Calculated properties

ωB97M-V/C-PCM//B3LYP-D4 predicts that H3PO4 + Ti(OH)3(OSi(OH)3) → Ti(OH)3(OP(O)(OH)2) + Si(OH)4 (aqueous phase) (non-ionized species at 1 mol·L⁻¹ in pure water, solvent not modeled explicitly) (remark: checked against only a few measurements) has a reaction Gibbs energy ΔrG at 25 °C of -2.3 kJ/mol.
r²SCAN-D4/SMD//B3LYP-D4 gives the solution-phase reaction H3PO4 + SiF(OH)2(NHSiH3) → SiH3(NH2) + SiF(OH)2(OP(O)(OH)2) with water as the solvent (non-ionized species at 1 mol·L⁻¹ in pure water, solvent not modeled explicitly) (remark: checked against only a few measurements) a reaction Gibbs energy ΔrG at 25 °C of -24.4 kJ/mol.
ωB97M-V/SMD//B3LYP-D4 gives the aqueous reaction HF + Si(OH)4 → H2O + SiF(OH)3 (undissociated molecules at 1 mol/L in pure water, no explicit solvent) (remark: checked against only a few measurements; the continuum hydrates HF too weakly) a reaction Gibbs energy ΔrG at 25 °C of -34.2 kJ/mol and an Eel(products) − Eel(reactants) of -40.0 kJ/mol.
ωB97M-V/C-PCM//B3LYP-D4 predicts that the aqueous reaction Si(CH3)3(NHSiH3) + H3PO4 → Si(CH3)3(OP(O)(OH)2) + SiH3(NH2) (undissociated molecules at 1 mol/L in pure water, no explicit solvent) (remark: checked against only a few measurements) has a reaction Gibbs energy ΔrG at 25 °C of -50.7 kJ/mol.
DLPNO-CCSD(T)/CBS//B3LYP-D4 plus ωB97M-V/SMD solvation gives the aqueous reaction H2O + Ge(OH)3(OSiH3) → SiH3(OH) + Ge(OH)4 (undissociated molecules at 1 mol/L in pure water, no explicit solvent) (remark: checked against only a few measurements) a reaction Gibbs energy ΔrG at 25 °C of 1.5 kJ/mol.
ωB97M-V/C-PCM//B3LYP-D4 predicts that the Si(NH2)3(NHCH3) + HF reaction yielding CH3(NH2) + SiF(NH2)3 in water (non-ionized species at 1 mol·L⁻¹ in pure water, solvent not modeled explicitly) (remark: checked against only a few measurements) has a reaction Gibbs energy ΔrG at 25 °C of -98.2 kJ/mol.
r²SCAN-D4/SMD//B3LYP-D4 predicts that the aqueous reaction HF + In(OH)2(OGa(OH)2(H2O))(H2O) → GaF(OH)2(H2O) + In(OH)3(H2O) (undissociated molecules at 1 mol/L in pure water, no explicit solvent) (remark: checked against only a few measurements; the continuum hydrates HF too weakly) has a reaction Gibbs energy ΔrG at 25 °C of -3.5 kJ/mol.
LC-ωPBE-D3(BJ)/SMD//B3LYP-D4 predicts that the aqueous reaction H2O + H8O6Si4 (SMILES O[Si]1(O)O[SiH2]O[SiH2]O[SiH2]O1) → Si(OH)3(OSiH2OSiH2OSiH2OH) (non-ionized species at 1 mol·L⁻¹ in pure water, solvent not modeled explicitly) (remark: checked against only a few measurements) has a reaction Gibbs energy ΔrG at 25 °C of 29.2 kJ/mol.
PBE0-D3(BJ)/SMD//B3LYP-D4 gives the aqueous reaction H2O2 + Zn(OH)(OSn(OH)3)(H2O)2 → Zn(OH)(OOH)(H2O)2 + Sn(OH)4 (undissociated molecules at 1 mol/L in pure water, no explicit solvent) (remark: checked against only a few measurements) a reaction Gibbs energy ΔrG at 25 °C of 5.8 kJ/mol.
r²SCAN-D4/SMD//B3LYP-D4 gives the aqueous reaction CH6O6Si4 (SMILES C[Si]12O[SiH]3O[SiH](O[SiH](O3)O1)O2) + H3PO4 → CH9O10PSi4 (SMILES C[Si]1(OP(=O)(O)O)O[SiH]2O[SiH](O)O[SiH](O2)O1) (non-ionized species at 1 mol·L⁻¹ in pure water, solvent not modeled explicitly) (remark: checked against only a few measurements) a reaction Gibbs energy ΔrG at 25 °C of -56.4 kJ/mol.
ωB97M-V/SMD//B3LYP-D4 predicts that the H2O2 + SnH3(SiH3) reaction yielding H2O + SnH3(OSiH3) in water (non-ionized species at 1 mol·L⁻¹ in pure water, solvent not modeled explicitly) (remark: checked against only a few measurements) has a reaction Gibbs energy ΔrG at 25 °C of -420.9 kJ/mol and an Eel(products) − Eel(reactants) of -434.2 kJ/mol.
LC-ωPBE-D3(BJ)/SMD//B3LYP-D4 predicts that the HF + GeH2(GeH3)2 reaction yielding GeH2F(GeH3) + GeH4 in water (non-ionized species at 1 mol·L⁻¹ in pure water, solvent not modeled explicitly) (remark: checked against only a few measurements; the continuum hydrates HF too weakly) has a reaction Gibbs energy ΔrG at 25 °C of -20.6 kJ/mol.
r²SCAN-D4/SMD//B3LYP-D4 predicts that the HCl + InCl2(AsH2)(H2O) reaction yielding AsH3 + InCl3(H2O) in water (non-ionized species at 1 mol·L⁻¹ in pure water, solvent not modeled explicitly) (remark: checked against only a few measurements) has a reaction Gibbs energy ΔrG at 25 °C of -28.7 kJ/mol.
ωB97M-V/SMD//B3LYP-D4 gives the reaction in water with reactants H3PO4 and GaCl2(AsH2)(H2O) and products P(O)(OH)2(OGaCl2(H2O)) and AsH3 (non-ionized species at 1 mol·L⁻¹ in pure water, solvent not modeled explicitly) (remark: checked against only a few measurements) a reaction Gibbs energy ΔrG at 25 °C of -26.1 kJ/mol and an Eel(products) − Eel(reactants) of -29.7 kJ/mol.
ωB97M-V/SMD//B3LYP-D4 gives the HBr + Ga(OH)2(SbH2)(H2O) reaction yielding GaBr(OH)2(H2O) + SbH3 in water (non-ionized species at 1 mol·L⁻¹ in pure water, solvent not modeled explicitly) (remark: checked against only a few measurements) a reaction Gibbs energy ΔrG at 25 °C of -71.9 kJ/mol and an Eel(products) − Eel(reactants) of -70.1 kJ/mol.
PBE0-D3(BJ)/SMD//B3LYP-D4 gives the H2O + GeH(OH)2(GeH3) reaction yielding H2 + Ge(OH)3(GeH3) in water (non-ionized species at 1 mol·L⁻¹ in pure water, solvent not modeled explicitly) (remark: checked against only a few measurements) a reaction Gibbs energy ΔrG at 25 °C of -20.5 kJ/mol.
LC-ωPBE-D3(BJ)/SMD//B3LYP-D4 gives the aqueous reaction HF + H8O6Si4 (SMILES O[Si]1(O)O[SiH2]O[SiH2]O[SiH2]O1) → SiF(OH)2(OSiH2OSiH2OSiH2OH) (non-ionized species at 1 mol·L⁻¹ in pure water, solvent not modeled explicitly) (remark: checked against only a few measurements; the continuum hydrates HF too weakly) a reaction Gibbs energy ΔrG at 25 °C of -3.1 kJ/mol.
DLPNO-CCSD(T)/CBS//B3LYP-D4 plus ωB97M-V/SMD solvation predicts that the aqueous reaction H3PO4 + Zr(OH)3(NHZr(OH)3) → Zr(OH)3(OP(O)(OH)2) + Zr(OH)3(NH2) (undissociated molecules at 1 mol/L in pure water, no explicit solvent) (remark: checked against only a few measurements) has a reaction Gibbs energy ΔrG at 25 °C of -102.0 kJ/mol.
DLPNO-CCSD(T)/CBS//B3LYP-D4 plus ωB97M-V/SMD solvation predicts that the aqueous reaction H11N5Si3 (SMILES N[Si]1(N)N[SiH2]N[SiH2]N1) + H2O → Si(OH)(NH2)2(NHSiH2NHSiH2NH2) (non-ionized species at 1 mol·L⁻¹ in pure water, solvent not modeled explicitly) (remark: checked against only a few measurements) has a reaction Gibbs energy ΔrG at 25 °C of -25.9 kJ/mol.
r²SCAN-D4/SMD//B3LYP-D4 gives the H2O + Ge(OH)(SiH3)3 reaction yielding Ge(OH)2(SiH3)2 + SiH4 in water (non-ionized species at 1 mol·L⁻¹ in pure water, solvent not modeled explicitly) (remark: checked against only a few measurements) a reaction Gibbs energy ΔrG at 25 °C of -21.6 kJ/mol.
PBE0-D3(BJ)/SMD//B3LYP-D4 predicts that the aqueous reaction CH3C(O)OOH + SiH(SiH3)2(SiH2OH) → CH3COOH + SiH(SiH3)2(OSiH2OH) (undissociated molecules at 1 mol/L in pure water, no explicit solvent) (remark: checked against only a few measurements) has a reaction Gibbs energy ΔrG at 25 °C of -485.3 kJ/mol.
ωB97M-V/SMD//B3LYP-D4 gives the NH2OH + Si(OH)(NHSiH3)3 reaction yielding Si(OH)(ONH2)(NHSiH3)2 + SiH3(NH2) in water (non-ionized species at 1 mol·L⁻¹ in pure water, solvent not modeled explicitly) (remark: checked against only a few measurements) a reaction Gibbs energy ΔrG at 25 °C of -25.4 kJ/mol and an Eel(products) − Eel(reactants) of -20.9 kJ/mol.
ωB97M-V/C-PCM//B3LYP-D4 gives the aqueous reaction Si(CH3)3(NHSi(NH2)3) + H3PO4 → Si(CH3)3(NH2) + Si(NH2)3(OP(O)(OH)2) (non-ionized species at 1 mol·L⁻¹ in pure water, solvent not modeled explicitly) (remark: checked against only a few measurements) a reaction Gibbs energy ΔrG at 25 °C of -68.8 kJ/mol.
DLPNO-CCSD(T)/CBS//B3LYP-D4 plus ωB97M-V/SMD solvation predicts that the HF + Ti(OH)3(NH2) reaction yielding NH3 + TiF(OH)3 in water (non-ionized species at 1 mol·L⁻¹ in pure water, solvent not modeled explicitly) (remark: checked against only a few measurements; the continuum hydrates HF too weakly) has a reaction Gibbs energy ΔrG at 25 °C of -25.2 kJ/mol.
ωB97M-V/SMD//B3LYP-D4 predicts that the SiF2(SiH3)2 + H2O reaction yielding SiF2(OH)(SiH3) + SiH4 in water (non-ionized species at 1 mol·L⁻¹ in pure water, solvent not modeled explicitly) (remark: checked against only a few measurements) has a reaction Gibbs energy ΔrG at 25 °C of -133.8 kJ/mol and an Eel(products) − Eel(reactants) of -118.2 kJ/mol.
DLPNO-CCSD(T)/CBS//B3LYP-D4 plus ωB97M-V/SMD solvation gives the H3PO4 + SiH3(OH) reaction yielding H2O + P(O)(OH)2(OSiH3) in water (non-ionized species at 1 mol·L⁻¹ in pure water, solvent not modeled explicitly) (remark: checked against only a few measurements) a reaction Gibbs energy ΔrG at 25 °C of -0.2 kJ/mol.
ωB97M-V/SMD//B3LYP-D4 gives the reaction in water with reactants H2SO4 and Ga(OH)2(AsH2)(H2O) and products S(O)2(OH)(OGa(OH)2(H2O)) and AsH3 (non-ionized species at 1 mol·L⁻¹ in pure water, solvent not modeled explicitly) (remark: checked against only a few measurements) a reaction Gibbs energy ΔrG at 25 °C of -58.2 kJ/mol and an Eel(products) − Eel(reactants) of -72.2 kJ/mol.
ωB97M-V/C-PCM//B3LYP-D4 gives the aqueous reaction H3PO4 + H8O7Si5 (SMILES O[Si]12O[SiH2]O[SiH](O[SiH2]O1)O[SiH2]O2) → H11O11PSi5 (SMILES O=P(O)(O)O[Si]1(O)O[SiH2]O[SiH](O[SiH2]O)O[SiH2]O1) (non-ionized species at 1 mol·L⁻¹ in pure water, solvent not modeled explicitly) (remark: checked against only a few measurements) a reaction Gibbs energy ΔrG at 25 °C of 21.1 kJ/mol.
r²SCAN-D4/SMD//B3LYP-D4 gives the aqueous reaction NH2OH + W(O)2(OH)(OW(O)2(OH)) → W(O)2(OH)(ONH2) + W(O)2(OH)2 (undissociated molecules at 1 mol/L in pure water, no explicit solvent) (remark: checked against only a few measurements) a reaction Gibbs energy ΔrG at 25 °C of -26.1 kJ/mol.
ωB97M-V/SMD//B3LYP-D4 predicts that the aqueous reaction H2O + SiH(OH)2(NHSiH3) → SiH3(NH2) + SiH(OH)3 (undissociated molecules at 1 mol/L in pure water, no explicit solvent) (remark: checked against only a few measurements) has a reaction Gibbs energy ΔrG at 25 °C of -37.7 kJ/mol and an Eel(products) − Eel(reactants) of -22.7 kJ/mol.
PBE0-D3(BJ)/SMD//B3LYP-D4 gives the HBr + In(OH)2(AsH2)(H2O) reaction yielding AsH3 + InBr(OH)2(H2O) in water (non-ionized species at 1 mol·L⁻¹ in pure water, solvent not modeled explicitly) (remark: checked against only a few measurements) a reaction Gibbs energy ΔrG at 25 °C of -58.4 kJ/mol.
LC-ωPBE-D3(BJ)/SMD//B3LYP-D4 gives the aqueous reaction H3PO4 + Si(OH)(OSiH3)3 → Si(OH)(OSiH3)2(OP(O)(OH)2) + SiH3(OH) (undissociated molecules at 1 mol/L in pure water, no explicit solvent) (remark: checked against only a few measurements) a reaction Gibbs energy ΔrG at 25 °C of 6.5 kJ/mol.